Calculated properties

DFT-PBEsol run on HfPd4Al3 (R-3m), Hf-site Zr (Zr_Hf), on 1 of 4 sublattice sites finished: density of states N(E) averaged over approximately EF ± 0.4 eV = 0.472 states/eV per atom
DFT-PBEsol run on Ca2SnSe4 (Pbam), (010)-oriented surface, film thickness 17.5 Å finished: CBM depth below vacuum = 4.80 eV